Compound & System & Method & Remark & Gallium-69 contact hyperfine constant [MHz] & Dipolar hyperfine coupling T(⁶⁹Ga) (A∥ = A_iso + 2T) [MHz] \\
\hline
alpha-gallium nitride & Ga-on-N antisite defect, charge 0, spin 1, about C3v symmetry, nucleus: Ga with 3 N at 1.96 to 1.97 Å and 1 Ga at 2.22 Å, 2.22 Å from the atom with the most spin & r2SCAN on HSE06 geometries & the isotropic part lacks core polarization; in a test radical the isotropic part was over 25% off the all-electron value & -72.0 & -1.40 \\